Computed values

Calculations on Ba3Y2O6 [I4/mmm] with r²SCAN yield a bulk modulus B0 of 91 GPa.